Simulation summary

a Si vacancy plus 2 H atoms near the interface of HfSiO4 on an Si(001) substrate (d = 3.1 Å into Si, interface 1: upper Si(001)/HfSiO4) was studied in HISS (remark: one site in one model; one charge is only metastable; includes a wider rearrangement of the stack; the same calculation in HSE06 missed its lab check), where its Fermi energy relative to the Si VBM at which charge states +2 and 0 are equally stable equals -0.16 eV, its Fermi energy relative to the Si VBM at which charge states +1 and 0 are equally stable equals -0.30 eV and its Fermi energy relative to the Si VBM at which charge states 0 and -1 are equally stable equals 1.66 eV.
Within TASK, H interstitial near the SiO2–Si(111) interface (d = 5.2 Å from interface 1 into a-SiO2, bonding: 1 H (q = +1), 1 H (q = -1)) (remark: one site in one model; its rebonding leaves an atom further out short of a bond; the defect moves or rebonds away from this site; the same calculation in HSE06 missed its lab check) is found to have a Fermi energy relative to the Si VBM at which charge states 0 and -1 are equally stable of 0.81 eV.
a missing Si atom close to the HfO2/Si(001) heterointerface (interface 1: upper (001) face of Si next to HfO2, distance into Si: 1.7 Å, site coordination: 4 Si) was studied in TASK (remark: one site in one model; one charge is only metastable; the defect moves or rebonds away from this site; includes a wider rearrangement of the stack; not converged with the cell's size; the same calculation in HSE06 missed its lab check), where its Fermi energy relative to the Si VBM at which charge states 0 and -1 are equally stable equals 1.57 eV.
Within r2SCAN meta-GGA, a near-interface O vacancy complexed with 2 H atoms at Si4O5N2/Si(001) (0.3 angstroms inside the Si4O5N2 (amorphous) from interface 1) (remark: one site in one model; one charge is only metastable; its depth differs with its charge; the same calculation in HSE06 missed its lab check) is found to have a Fermi energy relative to the Si VBM at which charge states +1 and 0 are equally stable of -1.10 eV.
H interstitial near the Si3N4–Si(111) interface (depth 2.4 Å in Si (interface 1), bonded to 1 Si in charge state +1 and to 1 Si in charge state -1) was studied in HISS (remark: one site in one model; a metastable level in HSE06; the same calculation in HSE06 missed its lab check), where its Fermi energy relative to the Si VBM at which charge states 0 and -1 are equally stable equals 1.27 eV.
As in the Si dangling-bond site backed by two Si and one O, near the interface between Al2O3 and Si(001) (interface 2 (lower Si(001) face in contact with Al2O3), 0.6 Å into the Si) was studied in r2SCAN meta-GGA (remark: one site in one model; one charge is only metastable; the same calculation in HSE06 missed its lab check), where its Fermi energy relative to the Si VBM at which charge states 0 and -1 are equally stable equals -0.38 eV.